Simulation summary

PBE0-D3(BJ) on r2SCAN+rVV10 geometries run on hydrogenated amorphous silicon carbonitride (SiCN:H) with 39% H (modelled as Si36N22C28H54), reaction Si-N + HBr → Si-Br + H-N of one molecule with one Si-N bond, at one 1.76 Å bond picked for a low transition state, with the attacked Si bonded to 1 H, 1 N and 2 C, and the leaving N to 3 Si at angles of 112° and 128° to the bond (remark: the glass is a bond-switching model; a higher saddle may lie on the way) finished: theoretical Γ-point band gap of the cell at the transition state = 5.18 eV